Simulation summary

1. TmOBr in P4/nmm: DFT-HSE06 (remark: 4f levels left out) calculated least direct gap 5.55 eV
2. Rb$_{3}$Nb$_{3}$O$_{12}$B$_{2}$ in P31m: DFT-HSE06 calculated least direct gap 4.10 eV